Simulation summary

thermal ALD of Rh on Rh(111) from [RhCl(PF3)2]2, then CH3CH2I, then H2, doses: 10 Pa for 2 s then 100 Pa for 10 s then 100 Pa for 10 s, with 5 s purges; a mean-field microkinetic model on r2SCAN+rVV10//rev-vdW-DF2 (worse than guessing on published processes) (remark: this model missed its lab check; the slab's lower magnetic state isn't used; self-limited growth, with solid Rh2P favoured; not yet steady); net growth per cycle (GPC) of Rh at 400 °C 1.7 atoms/nm²